First-principles data

NiMn2F6 in P-31m by GGA-PBE => total magnetic moment per atom 0.89 Bohr magnetons per atom
SrNi5GaP2 in Cmcm by r²SCAN => total magnetic moment per atom 0.00 Bohr magnetons per atom
MnF₂·H₂O in Amm2 by r2SCAN+U+rVV10 => total magnetic moment per atom 0.00 Bohr magnetons per atom
MgAl₂Se₄ in R3m by HSEsol => total magnetic moment per atom 0.00 Bohr magnetons per atom
K₂CoI₄ in P2₁ by r2SCAN+U => total magnetic moment per atom 0.00 Bohr magnetons per atom
Nb₃VS₆ in P6₃22 by r2SCAN+rVV10 (remark: the magnetic order is undecided) => total magnetic moment per atom 0.00 Bohr magnetons per atom
ThMn₂Ga₂ in I4/mmm by r²SCAN => total magnetic moment per atom 0.00 Bohr magnetons per atom
Sr2TaMoO6 in C2/m by r²SCAN => total magnetic moment per atom 0.00 Bohr magnetons per atom
BaSc₂ZrS₆ in P312 by r2SCAN+rVV10 => total magnetic moment per atom 0.00 Bohr magnetons per atom
FeSnSe2 in P21/c by GGA-PBE => total magnetic moment per atom 0.00 Bohr magnetons per atom
Pb₇Th₃Si₆O₂₅ in P1 by r²SCAN => total magnetic moment per atom 0.00 Bohr magnetons per atom
ordered Rb₀.₂Li₀.₈F in I4̄ by r2SCAN0 => total magnetic moment per atom 0.00 Bohr magnetons per atom
CsGaCl₄ in P4/nbm by GGA-PBE => total magnetic moment per atom 0.00 Bohr magnetons per atom
ThNI in Pmmn by r2SCAN+rVV10 => total magnetic moment per atom 0.00 Bohr magnetons per atom
Ti2BBi2 in P63/mmc by GGA-PBE => total magnetic moment per atom 0.00 Bohr magnetons per atom
CrCl in I4̄m2 by r²SCAN => total magnetic moment per atom 0.00 Bohr magnetons per atom
Sc₂SeS₂ in Fddd by r2SCAN+rVV10 => total magnetic moment per atom 0.00 Bohr magnetons per atom
Na₂PtSe₂ in Cmmm by r2SCAN+rVV10 => total magnetic moment per atom 0.00 Bohr magnetons per atom
Li4Mn5O9 in C2/m by r2SCAN+U (remark: the magnetic order is undecided) => total magnetic moment per atom 1.17 Bohr magnetons per atom
FeZrI4Br2 in C2/m by r2SCAN+U => total magnetic moment per atom 0.00 Bohr magnetons per atom
FeF₂·2H₂O in Immm by r2SCAN+rVV10 => total magnetic moment per atom 0.00 Bohr magnetons per atom
MgIr2Zn in Fm-3m by r²SCAN => total magnetic moment per atom 0.00 Bohr magnetons per atom
MnNiCuAl in F4̄3m by r²SCAN => total magnetic moment per atom 1.02 Bohr magnetons per atom
Li₅P₃O₄N₄ in P1 by r²SCAN => total magnetic moment per atom 0.00 Bohr magnetons per atom
K₃FeIF₅ in P4/m by r2SCAN+U => total magnetic moment per atom 0.00 Bohr magnetons per atom
TlAg₂BS₃ in Pmmn by r²SCAN => total magnetic moment per atom 0.00 Bohr magnetons per atom
Ba₃Tc₃As₂O₁₂ in P31m by r²SCAN => total magnetic moment per atom 0.00 Bohr magnetons per atom
Li₂BeSi in F4̄3m by r²SCAN => total magnetic moment per atom 0.00 Bohr magnetons per atom
Na2RhH7 in Cmcm by r²SCAN => total magnetic moment per atom 0.00 Bohr magnetons per atom
TlV₂O₄(IO₃)₃ in Ima2 by r2SCAN+rVV10 => total magnetic moment per atom 0.00 Bohr magnetons per atom
Fe₃O₄ in Pmma by r²SCAN => total magnetic moment per atom 0.58 Bohr magnetons per atom [experiment: Fe3O4 (inverse spinel, Fd-3m): saturation moment per atom = 0.57 μB (0 K, rounded value)]
Li₄Sm₃Ge₄ in Immm by GGA-PBE (remark: 4f moments left out) => total magnetic moment per atom 0.00 Bohr magnetons per atom